First-principles data

When an O atom (bonded to 2 In and 1 Ga at 1.84 to 2.14 Å) (the higher in coupling of 2 such) in In-Ga-O in the amorphous phase (In:Ga at. ratio 1:1) (pristine, quenched model 2) is calculated with LAK on r²SCAN geometries (remark: such values missed their lab check; a learned potential made the glass), the ¹⁷O C_Q is 4.35 MHz. We ran rev-vdW-DF2 on the splitting of cyclo[CCH2CH2CHCHCH2CH2CH] into cyclo[CCH2CHCHCHCH2CH2CH] and atomic hydrogen on silicon-terminated IrSi(011) (all species adsorbed, axes b < a < c) (remark: this method missed its lab check) and found that its reaction barrier measured from the adsorbed reactant is 0.33 eV. When the gas-phase reaction GeMe3(NiPr2) → GeHMe3 + iPrN=CMe2 is calculated with PBE0-D3(BJ), the absolute value of the TS imaginary frequency is 822 1/cm, the interatomic distance between carbon and hydrogen in the transition state, for the bond that breaks is 1.423 angstrom, the interatomic distance between germanium and nitrogen in the transition state, for the bond that breaks is 2.353 angstrom and the Ge···H separation in the TS structure for the nascent bond is 1.737 angstrom. We ran HSE06 at r²SCAN's lattice on an As–C defect pair (As_C–C_i) in diamond (carbon) (charge 0, Cs symmetry, local vibrational mode: the 3rd highest of 4 found about its light atoms) (remark: the defect's name may not fit its relaxed structure; the defect has a further local mode, which wasn't calculated) and found that its harmonic vibrational frequency is 1487 1/cm. We ran PBEsol on anatase TiO2 with 1 N for O and 1 F for O in 8 formula units (lowest arrangement found, stress-free, space group Cmm2, the ideal anatase cell's axes a ≤ b) (remark: not checked against measurements) and found that its lattice parameter along the a axis is 3.775 angstrom, its b lattice parameter is 3.806 angstrom, its cell length c is 9.543 angstrom and its volume per f.u. is 34.29 Å³. We ran r²SCAN+rVV10 on a neutral O atom on N's site in adsorbate-free GaN(11-20) (1.14 nm² supercell) (remark: this method missed its lab check; may include the trapping of the dopant's carrier; the dopant has lost some of that site's bonds) and found that its segregation energy from the fifth atomic layer to the second atomic layer (negative if favourable) is -0.80 eV. We ran PBEsol ΔSCF on r²SCAN+rVV10 geometries on an S atom (bonded to H and C, and to Ti of the surface) of intact adsorbed BuSH on bare C54-TiSi2(001) (coverage 0.64 per nm²) (remark: its lab check passed, but had no case like this; the thin slab distorts; the surface is metastable, as it has a lower form) and found that its S 2p3/2 core-level binding energy relative to E_F (calibrated against one experimental peak) is 163.90 eV. When a parallel bilayer of HfSe2 on GaSe in AbbA CaB stacking (sites lettered from the bottom, anions in capitals, strained to a common lattice) is calculated with optB86b-vdW (remark: not checked against measurements), the valence-band maximum (VBM) vs. vacuum above the slab is -5.679 eV and the CB edge position vs. top vacuum level is -5.127 eV. We ran transition-state theory on r²SCAN+rVV10 (no better than guessing on published processes) on the initial uptake of tetrakis(dimethylamido)hafnium after the inhibitor methanesulfonic acid (100 Pa; a full layer wherever it stays) on bare W(110) versus amorphous HfO2 with 6.7 OH per nm² (precursor at 10 Pa) (remark: this method missed its lab check on sticking probabilities; first steps on ideal surfaces, not a film's selectivity; one patch of a glass that a learned potential made; the limits are for a further step that takes 1 s or no time; this approach missed its lab check on selectivity; uptake on HfO2 is rough; uptake on W(110) is rough) and found that its lower bound on log10(r_uptake on W(110) / r_uptake on HfO2) at 150 °C is -29.4, its lower bound on log10(r_uptake on W(110) / r_uptake on HfO2) at 250 °C is -23.7, its upper bound for the uptake rate on W(110) relative to that on HfO2, as log10, at 150 °C is 1.8 and its upper bound for the uptake rate on W(110) relative to that on HfO2, as log10, at 250 °C is 1.6. When ZrO2 (polar orthorhombic Pca2₁) doped with Mg on 3.12% of the cation sublattice and charge-balanced by vacancies on 1.56% of O sites ((111) film, -2% biaxial strain, Zr31MgO63 SQS cell, homogeneous polarization switching via Pbcm with O crossing the cation planes) is calculated with HSE06 on r²SCAN+rVV10 geometries, the calculated VBM–CBM gap (at the transition state) is 4.95 eV. We ran r²SCAN+rVV10 on one HCl molecule in organosilicate glass (SiCOH) with two methyl groups to three Si (modelled as Si27C18O45H54) (remark: not checked against measurements; the glass is a bond-switching model) and found that its E_sol (most stable site, vs. free gas, < 0 if bound, median of 5 cells) is -0.44 eV and its ZPE-corrected solution energy at the most stable site (relative to the free gas, negative if bound, median of 5 cells) is -0.39 eV. When intact adsorbed C2H4 on bare TiN(100) (coverage 0.86 per nm²) is calculated with r²SCAN on r²SCAN+rVV10 geometries, the work function with the adsorbate present is 2.61 eV.